Calculated properties

At the r²SCAN level, Al3NP2 (Imm2) shows a lattice constant a of 3.591 Å, a lattice constant b of 10.91 Å, a lattice constant c of 5.042 Å, a density of 2.638 g/cm³ and a mean distance to the nearest neighbour of 2.065 Å.
At the r2SCAN+D3(BJ)-ATM level, Ba2ZnCd3O6 (C2) shows a highest zone-centre vibration of the computed cell of 564.7 cm⁻¹.
According to PET-MAD-S 1.6 (machine-learned potential), FrPbF3 (R3c) (remark: doubtful) has an elastic constant C44 of 27.95 GPa, a Poisson's ratio (Hill average) of 0.316, a longitudinal speed of sound in a polycrystal of 3.220 km/s, a transverse speed of sound in a polycrystal of 1.669 km/s and an elastic Debye temperature of 196.0 K.
At the PET-OMAD-S (machine-learned potential) level, cubic AlAsO4 (F-43m) shows a lowest optical phonon at the zone centre (negative if imaginary) of -120.2 cm⁻¹.